{"compound": "wurtzite gallium mononitride", "system": "boron substitutional on gallium complexed with a manganese substitutional on gallium, charge -1, C1 symmetry, local vibrational mode: the highest of 7, mainly a stretch of N-B", "method": "r2SCAN", "kinetic energy distribution (KED) fraction for the B atom in the defect": 0.52, "fractional contribution to the kinetic energy of the mode from one nitrogen atom located 1.58 Å from the defect boron": 0.19, "fractional contribution to the kinetic energy of the mode from one nitrogen atom located 1.71 Å from the defect boron": 0.06, "fractional contribution to the kinetic energy of the mode from one nitrogen atom located 1.66 Å from the defect boron": 0.05, "fractional contribution to the kinetic energy of the mode from one nitrogen atom located 1.69 Å from the defect boron": 0.05, "angle between the c axis and the displacement of the defect B atom [deg]": 72}